DFT results

Calculations on the reaction H2Se(g) → SeH* + H* (dissociative adsorption) at the two atoms of one dimer (bare As and bare As) on clean GaAs(001) with the c(4×4)β reconstruction (dimer in the middle position of its block, in-plane cell area 1.28 nm²) with r2SCAN+rVV10 yield a Se–As distance for the bond formed in the reaction, in the product of 2.51 Å and a H–As distance for the bond formed in the reaction, in the product of 1.51 Å.